Computed values

- tetragonal HfV2 (I4/mmm, #139): r²SCAN L* value 76, CIELAB red-green coordinate a* 0.00, colour coordinate b* 1, C* 1
- orthorhombic KEuZnTe3 (Cmcm, #63): r2SCAN+rVV10 Zn–Te nearest-neighbor distance 2.64 angstrom, Eu–Te nearest-neighbor distance 3.15 angstrom, K–Te nearest-neighbor distance 3.51 angstrom
- Ni12Al3Ge (P4/mmm): r2SCAN with spin–orbit coupling MAE per unit volume 0.0093 MJ/m³, E_MAE 0.0009 meV per magnetic atom, spin-only magnetisation 0.21 T
- tetragonal In2GeTe (I-42d, #122): HSE06 calculated direct gap E_g^dir 0.49 eV, calculated band gap including spin-orbit coupling 0.31 eV, calculated E_g^dir (with SOC) 0.31 eV
- trigonal Ba3MnGe2O8 (P-3m1, #164): r2SCAN+U hydrostatic pressure coefficient of the energy gap 1.8 meV/GPa, calculated ∂E_g/∂(ln V) -0.17 eV, calculated rate of change of the minimum vertical gap with the natural logarithm of volume 0.16 eV, d ln μ/d ln V of the magnetic moment μ 0.02, bulk modulus 91.2 GPa
- Ca2Zn3InAl4 (P-4m2): r²SCAN imaginary dielectric function ε_2 (interband only) at 3 eV 23, imaginary dielectric function ε_2 (interband only) at 5 eV 4.7
- monoclinic Rb2KPbF8 (P2/m, #10): r²SCAN electron effective mass 15.00 m₀
- orthorhombic BaCaTe2 (Pmmn, #59): r2SCAN+rVV10 bulk/shear modulus ratio 1.69, compressional wave velocity 3.68 km s⁻¹, S-wave velocity V_S 2.12 km s⁻¹, Debye sound velocity v_D 2.35 km s⁻¹, Debye temperature T_D 209 K, minimum phonon thermal conductivity 0.39 W m⁻¹ K⁻¹